Simulation summary

tetragonal BaSr₃Ti₄O₁₂ (I4mm, #107), bismuth replacing titanium (Bi_Ti)
functional: the study of a defect (r2SCAN, against HSE06's band edges)
formation energy of the defect with the Fermi level at mid-gap, under growth conditions that favour it: 1.22 eV

Al5C3N (P63/mmc), interstitial S
functional: the study of a defect (r2SCAN, against HSE06's band edges)
formation energy of the defect with the Fermi level at mid-gap, under growth conditions that favour it: 5.17 eV
energy to form the interstitial from its elemental reservoir at a mid-gap Fermi level: 3.07 eV

Al4C2SeS (I-4), N on S's site
functional: the study of a defect (r2SCAN, against HSE06's band edges, with one trapped carrier's self-interaction removed)
formation energy of the defect with the Fermi level at mid-gap, under growth conditions that favour it: 2.61 eV
formation energy of the defect on its preferred site (Fermi level at midgap, most favourable chemical potentials): 2.61 eV

rhombohedral ordered Ga₀.₂₅Al₁.₇₅O₃ (R-3, #148), copper replacing gallium (Cu_Ga)
functional: the study of a defect (r2SCAN, against HSE06's band edges)
formation energy of the defect with the Fermi level at mid-gap, under growth conditions that favour it: 0.28 eV

Zn3WN4 (Pmn21), V on W's site
functional: the study of a defect (r2SCAN, against HSE06's band edges)
formation energy of the defect with the Fermi level at mid-gap, under growth conditions that favour it: 1.25 eV
formation energy of the defect on its preferred site (Fermi level at midgap, most favourable chemical potentials): 1.25 eV

orthorhombic ordered InAs₀.₇₅P₀.₂₅ (Pmm2, #25), magnesium replacing indium (Mg_In)
functional: the study of a defect (r2SCAN+rVV10, against HSE06's band edges)
formation energy of the defect with the Fermi level at mid-gap, under growth conditions that favour it: 0.60 eV
formation energy of the defect on its preferred site (Fermi level at midgap, most favourable chemical potentials): 0.60 eV

monoclinic Be₂Si₂AsP₃ (C2, #5), germanium replacing arsenic (Ge_As)
functional: the study of a defect (r2SCAN, against HSE06's band edges)
formation energy of the defect with the Fermi level at mid-gap, under growth conditions that favour it: 1.14 eV
formation energy of the defect on its preferred site (Fermi level at midgap, most favourable chemical potentials): 1.14 eV

tetragonal ordered Ga₀.₅Al₀.₅Sb (P-4m2, #115), beryllium interstitial (Beᵢ)
functional: the study of a defect (r2SCAN+rVV10, against HSE06's band edges)
formation energy of the defect with the Fermi level at mid-gap, under growth conditions that favour it: 2.60 eV
energy to form the interstitial from its elemental reservoir at a mid-gap Fermi level: 2.60 eV